First-principles data

As3In7P2Sb2 in Cm, monoclinic / r2SCAN / E_form: -0.32 eV atom⁻¹
Ca4GeSe4Te in I4/m, tetragonal / r2SCAN / E_form: -1.78 eV atom⁻¹